With GFN1-xTB (tight binding), we obtain for trigonal CGe₂Si₅ in #156 a volume of 20 Å³ per atom.